First-principles data

LAK on r2SCAN geometries gives an O atom (bonded to 2 In and 2 Zn; 2.74 Å from the defect) at an O vacancy (charge 0; the missing O was bonded to 2 Ga and 3 Zn; nearest metals Zn at 1.7 Å, Ga at 1.7 Å, Ga at 2.3 Å, Zn at 2.4 Å and Zn at 2.5 Å) in amorphous InGaZnO4 of low density (5.53 g/cm³) (remark: such values missed their lab check; a learned potential made the glass) a NQCC C_Q for ¹⁷O of 3.90 MHz.